MACE-MPA-0 (machine-learned potential) run on Al₅NiPt₂Ru₂ (P4mm) finished: lowest zone-center optical phonon frequency (negative if imaginary) = 54.35 cm⁻¹
MACE-MPA-0 (machine-learned potential) run on TaSiC₂ (P6₃mc) finished: lowest zone-center optical phonon frequency (negative if imaginary) = 52.45 cm⁻¹